Computed values

Cd<sub>2</sub>GaNaS<sub>3</sub>Se (Cm, monoclinic); rVV10 (remark: doubtful: it includes the strain energy of another functional's geometry); energy of mixing from NaCd2GaS4 and NaCd2GaSe4 in the I-42m structure 1.877 meV/atom